First-principles data

At the r2SCAN+rVV10 level, the (001) surface plane of SrCuMnTe$_3$ (space group P2$_1$/m, no. 11) (9.0 Å film) shows a magnetization M of 0.69 Bohr magnetons per atom. According to HISS, the (010) surface plane of K$_2$S$_2$O$_5$ (space group P2$_1$/m, no. 11) (6.1 Å film) has an electron affinity χ of 1.52 eV. At the OFR2 level, Ta$_4$B$_7$P (space group Cmmm, no. 65) (close pair) shows a mean density of states in a window of roughly ±0.4 eV centred on E$_F$ of 0.366 states/eV per atom. At the r²SCAN level, the neutral point defect V$_{Zr}$ (site 1 of 7) in Zr$_7$C$_3$N$_4$ (space group Cm, no. 8) (42-atom cell) shows a mean density of states in a window of roughly ±0.4 eV centred on E$_F$ of 0.234 states/eV per atom. At the PBEsol level, NaLiMn$_2$Cl$_6$ (space group R3, no. 146) shows a bulk elastic modulus of 32 GPa. At the HSE06 level, a (010)-oriented slab of RuIrCo$_3$ (about 7 Å thick (on the ordered crystal's own axes), with Ni for the outermost Co) shows a theoretical band gap of 0.00 eV. At the HSEsol level, the (010) surface plane of monocalcium aluminate (space group P2$_1$/m, no. 11) (3.8 Å film) shows a theoretical E$_g$ (direct) of 5.306 eV. At the HSE06 level, the point defect Cd$_{Ta}$ (6-fold site) in Ta$_3$B$_2$ (space group P4/mbm, no. 127) (1 in 24) shows a ΔE$_{sub}$ of 5.16 eV.